Relaxed structures from a DFT study of P on Ga's site at the As core of the 30° Shockley partial in GaAs (F-43m)

They can include metastable forms and reference structures, such as a clean host or a free molecule. Learned potentials proposed many of the starting structures, and made any amorphous part.

The defect in the dipole's cell (As288Ga287P, charge -2), relaxed in r2SCAN:
576
Lattice="21.4436 -19.6645 0.9696 20.3312 19.6645 -0.8532 0 0 16.0337" pbc="T T T"
As 12.499 9.407 -0.364
Ga 28.729 10.265 -0.282
As 17.184 6.125 -0.187
As 24.153 6.13 -0.151
Ga 19.506 6.939 -0.15
Ga 26.458 6.955 -0.204
As 19.491 9.394 -0.164
As 26.433 9.409 -0.207
Ga 14.83 10.213 -0.235
Ga 21.81 10.216 -0.156
As 14.859 12.675 -0.205
As 21.91 2.853 -0.071
Ga 17.242 3.67 -0.115
Ga 24.214 3.676 -0.098
As 21.825 12.671 -0.12
Ga 17.192 13.486 -0.13
Ga 24.142 13.5 -0.148
As 24.193 15.952 -0.075
Ga 22.019 0.4 0.048
As 17.258 15.941 -0.044
Ga 19.592 16.774 -0.016
As 12.648 -0.356 0.141
As 19.721 -0.418 0.073
Ga 15.024 0.438 0.137
As 17.554 -3.683 0.223
Ga 19.856 -2.869 0.186
Ga 26.861 -2.857 0.237
Ga 12.879 -2.842 0.348
As 31.645 -3.585 0.395
Ga 10.675 -6.113 0.478
Ga 31.626 -6.069 0.493
As 10.607 -3.658 0.46
As 8.386 -6.962 0.603
Ga 6.182 -2.88 0.717
As 6.386 -0.424 0.842
Ga 34.002 -2.808 0.862
Ga 4.09 0.413 0.938
As 41.216 -0.427 1.11
P 10.647 0.581 1.075
Ga 38.933 0.411 1.168
As 4.251 2.874 1.197
As 34.163 -0.365 1.282
Ga 6.606 3.676 1.261
As 6.646 6.14 1.361
Ga 34.49 3.75 1.507
As 34.528 6.192 1.537
Ga 8.988 6.923 1.54
As 11.304 2.798 1.586
Ga 11.329 10.25 1.613
As 32.19 2.999 1.675
As 13.646 6.064 1.717
Ga 29.908 7.013 1.672
As 29.891 9.453 1.694
Ga 13.719 3.574 1.816
Ga 27.677 3.687 1.849
As 27.622 6.144 1.79
Ga 15.983 6.906 1.804
As 15.988 9.375 1.782
As 22.97 9.4 1.844
Ga 18.317 10.2 1.838
Ga 25.282 10.229 1.808
As 25.29 12.683 1.844
As 18.421 2.85 1.909
As 25.381 2.859 1.909
Ga 20.733 3.668 1.919
As 20.677 6.123 1.86
Ga 22.99 6.945 1.853
As 18.343 12.661 1.874
Ga 20.668 13.488 1.893
As 23.218 -0.42 2.048
As 30.043 -0.407 1.953
Ga 25.516 0.405 2.009
As 20.731 15.945 1.976
Ga 23.058 16.781 1.953
As 16.231 -0.415 2.122
Ga 18.533 0.396 2.055
As 18.734 -16.789 2.211
Ga 21.05 -15.962 2.178
As 21.042 -3.686 2.196
Ga 16.367 -2.867 2.212
Ga 23.352 -2.872 2.194
As 21.112 -13.505 2.254
Ga 16.501 -12.665 2.313
Ga 23.434 -12.688 2.263
As 16.503 -10.216 2.336
As 23.454 -10.23 2.292
Ga 18.813 -9.403 2.294
Ga 25.78 -9.418 2.333
As 18.789 -6.952 2.279
As 25.771 -6.96 2.308
Ga 21.1 -6.139 2.261
As 14.072 -3.675 2.332
As 28.053 -3.679 2.284
Ga 30.373 -2.821 2.32
Ga 11.866 -9.389 2.448
Ga 14.142 -6.12 2.35
Ga 28.095 -6.136 2.376
Ga 32.169 0.658 2.375
As 30.452 -10.261 2.479
As 11.838 -6.94 2.463
As 32.795 -6.936 2.534
Ga 9.596 -2.785 2.545
Ga 7.266 -6.137 2.637
As 7.306 -3.69 2.705
Ga 35.137 -6.152 2.756
As 35.193 -3.693 2.844
Ga 37.551 -2.892 2.939
As 2.902 -0.417 2.936
Ga 7.58 0.364 2.883
Ga 0.602 0.413 3.013
As 9.905 -0.387 3.075
As 37.787 -0.438 3.151
Ga 35.506 0.366 3.249
As 7.735 2.826 3.289
As 35.618 2.855 3.46
Ga 10.11 3.512 3.619
As 10.163 6.024 3.566
Ga 33.376 7.009 3.553
As 12.491 9.389 3.642
Ga 31.083 3.855 3.689
As 31.049 6.27 3.679
Ga 12.479 6.907 3.694
Ga 28.736 10.236 3.724
As 28.84 2.866 3.84
As 17.178 6.106 3.821
Ga 26.462 6.955 3.8
As 19.487 9.387 3.843
As 26.433 9.404 3.8
Ga 14.822 10.208 3.772
As 14.848 12.675 3.803
As 14.92 2.775 3.855
As 21.912 2.852 3.931
Ga 17.221 3.646 3.891
Ga 24.213 3.672 3.907
As 24.157 6.126 3.854
Ga 19.499 6.93 3.855
Ga 21.806 10.211 3.851
As 21.82 12.666 3.887
Ga 17.182 13.485 3.88
Ga 24.136 13.494 3.862
As 24.183 15.948 3.94
Ga 22.045 0.399 4.037
Ga 28.913 0.384 3.977
As 17.243 15.943 3.973
Ga 19.577 16.775 3.992
As 12.745 -0.477 4.078
As 19.75 -0.419 4.056
As 26.629 -0.42 4.055
As 22.198 -16.787 4.172
Ga 17.581 -15.965 4.232
Ga 24.534 -15.966 4.179
As 17.563 -3.687 4.215
As 24.533 -3.693 4.221
Ga 19.863 -2.87 4.185
Ga 15.025 0.298 4.155
As 17.642 -13.506 4.299
As 24.593 -13.506 4.266
Ga 19.955 -12.686 4.266
Ga 26.927 -12.695 4.328
As 19.969 -10.229 4.294
Ga 15.346 -9.401 4.348
Ga 22.285 -9.413 4.292
As 15.32 -6.957 4.336
As 22.269 -6.958 4.274
Ga 17.623 -6.135 4.281
Ga 24.588 -6.147 4.296
Ga 26.849 -2.865 4.252
As 13.041 -10.218 4.421
As 26.953 -10.229 4.351
As 29.299 -6.935 4.407
As 31.659 -3.584 4.399
Ga 12.977 -2.844 4.396
Ga 29.288 -9.412 4.455
Ga 10.695 -6.155 4.509
Ga 31.629 -6.069 4.499
As 10.687 -3.719 4.535
As 8.397 -6.989 4.615
Ga 6.169 -2.883 4.742
Ga 34.039 -2.846 4.854
As 6.353 -0.424 4.879
Ga 32.251 0.654 4.859
Ga 4.062 0.413 4.965
As 41.181 -0.423 5.113
Ga 38.886 0.413 5.195
As 4.238 2.874 5.216
As 34.371 -0.431 5.276
Ga 6.587 3.679 5.287
As 6.641 6.14 5.375
Ga 34.51 3.756 5.48
As 34.534 6.195 5.534
Ga 8.993 6.901 5.537
As 32.226 2.978 5.637
Ga 11.327 10.245 5.618
As 11.382 2.716 5.684
As 13.672 6.09 5.724
Ga 29.902 7.011 5.712
As 29.892 9.444 5.718
Ga 13.698 3.616 5.793
Ga 27.668 3.687 5.827
As 27.616 6.141 5.799
Ga 15.998 6.921 5.808
As 15.994 9.384 5.787
Ga 18.321 10.202 5.844
Ga 25.271 10.205 5.817
As 30.239 -0.349 5.948
As 18.436 2.847 5.911
As 25.373 2.857 5.918
Ga 20.741 3.667 5.925
As 20.678 6.121 5.865
Ga 22.989 6.937 5.857
As 22.961 9.388 5.851
As 18.343 12.66 5.879
As 25.264 12.651 5.854
Ga 20.665 13.485 5.899
Ga 25.481 0.403 6.043
As 20.718 15.941 5.979
Ga 23.037 16.779 5.961
As 16.354 -0.441 6.101
As 23.195 -0.423 6.068
Ga 18.617 0.397 6.063
As 18.721 -16.787 6.222
Ga 21.041 -15.961 6.188
As 21.04 -3.688 6.203
Ga 16.427 -2.887 6.238
Ga 23.349 -2.873 6.203
Ga 11.703 0.266 6.158
As 21.106 -13.503 6.263
Ga 16.505 -12.665 6.316
Ga 23.43 -12.684 6.271
As 16.505 -10.218 6.344
As 23.452 -10.225 6.3
Ga 18.813 -9.404 6.302
Ga 25.78 -9.412 6.344
As 18.789 -6.954 6.286
As 25.776 -6.95 6.317
Ga 21.098 -6.14 6.27
As 14.156 -3.751 6.33
As 28.074 -3.658 6.289
Ga 30.4 -2.783 6.318
Ga 11.885 -9.454 6.449
Ga 14.18 -6.183 6.369
Ga 28.104 -6.122 6.383
As 30.453 -10.276 6.479
As 11.884 -7.027 6.451
As 32.79 -6.939 6.542
Ga 7.238 -6.2 6.641
Ga 9.551 -3.014 6.614
As 7.239 -3.768 6.724
Ga 35.13 -6.152 6.773
As 35.175 -3.691 6.876
As 2.85 -0.419 6.935
Ga 37.527 -2.879 6.954
Ga 0.572 0.417 7.004
Ga 7.377 0.397 6.972
As 9.564 -0.626 7.243
As 37.705 -0.417 7.19
Ga 35.411 0.448 7.329
As 7.76 2.832 7.296
As 35.597 2.908 7.48
Ga 10.16 3.564 7.598
As 10.157 6.057 7.584
Ga 33.378 6.978 7.566
As 12.493 9.397 7.649
Ga 31.082 3.729 7.676
As 31.07 6.179 7.679
Ga 12.484 6.917 7.695
Ga 28.728 10.233 7.735
As 14.943 2.833 7.837
As 28.81 2.885 7.84
As 17.192 6.123 7.828
Ga 26.457 6.942 7.812
As 26.43 9.391 7.81
Ga 14.826 10.208 7.779
As 14.853 12.67 7.809
Ga 28.994 0.441 7.914
As 21.915 2.851 7.943
Ga 17.251 3.667 7.892
Ga 24.216 3.673 7.918
As 24.151 6.125 7.864
Ga 19.51 6.937 7.863
As 19.488 9.392 7.852
Ga 21.805 10.209 7.86
As 21.81 12.662 7.897
Ga 17.185 13.483 7.883
Ga 24.123 13.484 7.872
As 24.149 15.935 7.948
As 26.692 -0.408 8.036
As 17.245 15.939 7.97
Ga 19.574 16.774 7.997
As 12.977 -0.475 8.14
As 19.768 -0.422 8.09
Ga 15.219 0.388 8.08
Ga 22.051 0.399 8.067
As 22.188 -16.785 8.18
Ga 17.578 -15.955 8.247
Ga 24.52 -15.96 8.193
As 17.591 -3.702 8.244
As 24.537 -3.683 8.229
Ga 19.884 -2.874 8.206
As 17.636 -13.497 8.313
As 24.588 -13.501 8.274
Ga 19.95 -12.681 8.276
Ga 26.926 -12.699 8.344
As 19.966 -10.224 8.306
Ga 22.284 -9.408 8.301
As 22.269 -6.952 8.284
Ga 17.634 -6.151 8.3
Ga 24.589 -6.139 8.304
Ga 13.004 -2.929 8.32
Ga 26.856 -2.856 8.253
As 13.043 -10.249 8.443
As 26.952 -10.232 8.361
Ga 15.35 -9.428 8.369
As 15.336 -6.986 8.365
As 29.296 -6.94 8.413
As 31.644 -3.585 8.41
Ga 29.287 -9.419 8.457
Ga 10.743 -6.303 8.487
Ga 31.624 -6.069 8.507
As 10.767 -3.902 8.495
As 8.4 -7.002 8.62
Ga 6.122 -2.893 8.748
Ga 34.002 -2.806 8.877
As 6.168 -0.428 8.916
Ga 3.924 0.428 8.99
As 41.189 -0.426 9.111
Ga 38.913 0.413 9.174
As 4.224 2.877 9.226
As 34.167 -0.363 9.297
Ga 6.599 3.656 9.302
As 6.641 6.125 9.388
Ga 34.489 3.752 9.529
As 34.526 6.193 9.564
Ga 8.986 6.917 9.551
Ga 11.327 10.25 9.625
As 11.427 2.792 9.677
As 32.189 2.999 9.694
As 13.687 6.12 9.728
Ga 29.907 6.998 9.69
As 29.896 9.433 9.713
As 9.59 -0.639 9.809
Ga 13.74 3.656 9.799
As 27.62 6.136 9.809
Ga 16.012 6.939 9.815
As 15.999 9.398 9.797
Ga 25.275 10.211 9.822
As 18.437 2.854 9.922
As 25.379 2.857 9.929
Ga 20.743 3.671 9.933
Ga 27.676 3.681 9.868
As 20.681 6.124 9.876
Ga 22.992 6.94 9.869
As 22.965 9.392 9.86
Ga 18.324 10.21 9.853
As 18.339 12.667 9.891
As 25.273 12.659 9.856
Ga 20.659 13.486 9.91
As 30.044 -0.405 9.972
Ga 25.516 0.404 10.035
As 20.703 15.94 9.992
Ga 23.018 16.776 9.973
As 16.338 -0.425 10.117
As 23.217 -0.419 10.084
Ga 11.784 0.371 10.062
Ga 18.611 0.404 10.08
As 18.722 -16.788 10.228
Ga 21.036 -15.957 10.196
As 21.047 -3.686 10.227
Ga 16.427 -2.878 10.238
Ga 23.356 -2.871 10.219
As 21.104 -13.501 10.27
Ga 16.499 -12.667 10.34
Ga 23.426 -12.683 10.279
As 23.449 -10.225 10.308
Ga 18.812 -9.405 10.32
As 18.791 -6.954 10.311
As 25.767 -6.956 10.325
Ga 21.102 -6.139 10.286
As 14.147 -3.726 10.327
As 28.051 -3.676 10.299
Ga 30.373 -2.819 10.336
As 16.502 -10.218 10.372
Ga 25.775 -9.414 10.352
Ga 14.175 -6.171 10.371
Ga 28.093 -6.134 10.389
Ga 9.59 -3.023 10.444
Ga 32.172 0.658 10.394
As 30.449 -10.264 10.488
Ga 11.891 -9.468 10.473
As 11.892 -7.044 10.486
As 32.793 -6.935 10.548
Ga 7.247 -6.181 10.642
As 7.263 -3.743 10.706
Ga 35.136 -6.152 10.772
As 35.191 -3.693 10.861
Ga 7.504 0.35 10.875
Ga 37.549 -2.891 10.957
As 2.784 -0.424 10.969
Ga 0.519 0.42 11.037
As 37.79 -0.437 11.171
Ga 35.509 0.365 11.268
As 7.807 2.796 11.293
As 35.616 2.855 11.482
Ga 10.179 3.577 11.61
As 10.162 6.071 11.585
Ga 33.378 7.008 11.591
Ga 31.084 3.855 11.71
As 31.05 6.27 11.702
Ga 12.488 6.93 11.701
As 12.495 9.407 11.657
Ga 28.738 10.233 11.736
As 17.193 6.128 11.836
Ga 26.462 6.953 11.819
As 26.434 9.401 11.816
Ga 14.827 10.219 11.789
As 14.85 12.683 11.821
As 14.937 2.851 11.851
As 28.841 2.867 11.861
Ga 17.249 3.674 11.903
Ga 24.213 3.671 11.927
As 24.156 6.126 11.873
Ga 19.512 6.94 11.872
As 19.492 9.394 11.86
Ga 21.808 10.213 11.868
As 21.817 12.666 11.902
Ga 17.184 13.489 11.9
Ga 24.13 13.491 11.874
As 24.169 15.942 11.941
Ga 28.916 0.385 11.998
As 21.91 2.853 11.953
As 17.24 15.945 11.994
Ga 19.572 16.776 12.018
As 12.875 -0.44 12.101
As 19.738 -0.414 12.116
As 26.632 -0.42 12.078
Ga 15.138 0.404 12.075
Ga 22.039 0.401 12.078
As 22.178 -16.784 12.189
Ga 24.514 -15.955 12.202
As 24.535 -3.691 12.244
Ga 19.869 -2.865 12.219
Ga 17.578 -15.965 12.254
As 17.641 -13.507 12.324
As 24.583 -13.498 12.282
Ga 19.953 -12.686 12.287
Ga 26.922 -12.698 12.349
As 19.969 -10.229 12.318
Ga 22.285 -9.413 12.313
As 22.27 -6.958 12.297
Ga 17.623 -6.131 12.315
Ga 24.589 -6.145 12.316
As 17.566 -3.679 12.264
Ga 12.96 -2.891 12.299
Ga 26.851 -2.866 12.272
As 26.952 -10.23 12.366
Ga 15.343 -9.392 12.387
As 15.316 -6.941 12.391
As 29.298 -6.929 12.418
As 31.66 -3.583 12.416
As 13.042 -10.22 12.478
Ga 29.283 -9.403 12.461
Ga 10.72 -6.204 12.474
Ga 31.63 -6.067 12.514
As 10.701 -3.777 12.466
As 8.403 -6.994 12.619
Ga 6.143 -2.867 12.739
Ga 34.041 -2.846 12.872
As 6.253 -0.412 12.87
Ga 3.99 0.415 12.949
Ga 32.256 0.653 12.879
As 41.167 -0.423 13.16
Ga 38.877 0.41 13.229
As 4.234 2.871 13.218
As 34.377 -0.432 13.296
Ga 6.607 3.64 13.289
As 6.645 6.119 13.38
Ga 34.511 3.756 13.505
Ga 8.976 6.946 13.537
As 9.429 -0.584 13.631
As 34.536 6.196 13.567
Ga 11.329 10.252 13.635
As 11.396 2.795 13.686
As 32.227 2.978 13.657
As 13.682 6.125 13.734
Ga 29.904 7.024 13.732
As 29.89 9.461 13.739
Ga 13.701 3.661 13.802
Ga 27.669 3.692 13.847
As 27.618 6.149 13.819
Ga 16.009 6.938 13.822
As 16.002 9.398 13.804
Ga 25.275 10.215 13.831
As 18.424 2.855 13.934
As 25.374 2.86 13.937
Ga 20.737 3.667 13.946
As 20.677 6.122 13.886
Ga 22.99 6.94 13.876
As 22.964 9.393 13.868
Ga 18.328 10.21 13.861
As 18.35 12.667 13.897
As 25.273 12.663 13.862
Ga 20.673 13.49 13.918
As 30.244 -0.349 13.967
Ga 11.599 0.334 14.027
As 20.732 15.945 13.997
Ga 23.056 16.781 13.976
As 23.193 -0.422 14.098
Ga 18.532 0.404 14.101
Ga 25.481 0.405 14.066
As 18.718 -16.79 14.242
Ga 21.037 -15.961 14.209
As 21.04 -3.687 14.232
Ga 23.349 -2.873 14.227
As 16.214 -0.403 14.155
As 21.106 -13.504 14.283
Ga 16.506 -12.662 14.341
Ga 23.429 -12.684 14.292
As 23.455 -10.225 14.318
Ga 18.814 -9.403 14.326
As 18.789 -6.952 14.315
As 25.779 -6.95 14.333
Ga 21.1 -6.139 14.293
As 28.078 -3.659 14.307
Ga 16.382 -2.854 14.256
Ga 30.403 -2.783 14.336
As 16.505 -10.213 14.374
Ga 25.782 -9.41 14.359
Ga 14.138 -6.105 14.395
Ga 28.107 -6.122 14.4
As 14.076 -3.64 14.359
Ga 9.528 -2.849 14.439
As 30.446 -10.246 14.489
Ga 11.872 -9.398 14.489
As 11.846 -6.952 14.502
As 32.792 -6.934 14.561
Ga 7.246 -6.172 14.64
As 7.261 -3.74 14.699
Ga 35.132 -6.149 14.793
As 35.178 -3.689 14.897
Ga 7.604 0.374 14.882
Ga 37.531 -2.88 14.978
As 2.88 -0.419 14.97
Ga 0.596 0.414 15.041
As 37.707 -0.42 15.224
As 7.786 2.83 15.303
Ga 35.414 0.444 15.354
As 35.601 2.902 15.5
Ga 10.126 3.671 15.567
As 10.149 6.133 15.574
Ga 33.372 7.003 15.588
Ga 31.084 3.736 15.693
As 31.07 6.189 15.697
Ga 12.489 6.93 15.711
Ga 28.999 0.444 15.93
As 14.918 2.865 15.852
As 28.813 2.889 15.857
As 26.7 -0.408 16.051
As 22.199 -16.786 16.194
Ga 24.533 -15.964 16.202
As 24.543 -3.685 16.247
Ga 17.582 -15.959 16.267
As 17.642 -13.501 16.33
As 24.594 -13.505 16.29
Ga 19.955 -12.684 16.296
Ga 26.931 -12.701 16.347
As 19.973 -10.227 16.323
Ga 22.289 -9.411 16.319
As 22.275 -6.955 16.301
Ga 17.615 -6.134 16.314
Ga 24.594 -6.141 16.321
As 26.955 -10.233 16.373
Ga 15.337 -9.395 16.382
As 15.308 -6.945 16.378
As 29.297 -6.937 16.433
As 13.031 -10.214 16.471
Ga 29.287 -9.414 16.478
